Calculated properties

intermetallic FeCoNi3 (#63)
functional: MEAM (force field)
volume: 11.2 Å³/atom

ordered Mo0.25W0.75SiGe (#71)
functional: PET-OMat-S (machine-learned potential)
formation energy: -0.14 eV/atom

KNaLi2S2 (P4mm), neutral S vacancy (site 2 of 2), 24-atom cell
functional: DFT (PBEsol)
calculated widest gap near the Fermi level: 1.782 eV
calculated gap between filled and empty levels: 0.572 eV

ScAlGa2Nb4O16 (P1)
functional: r2SCAN meta-GGA
energy of mixing from ScGaNb2O8 and AlGaNb2O8 in the P-1 structure: 6.008 meV/atom